Calculated properties

With r2SCAN+U and HSE06, we obtain for CuNi₂TeO₆ (#1) a frequency of the highest polar LO mode of 730 cm^-1.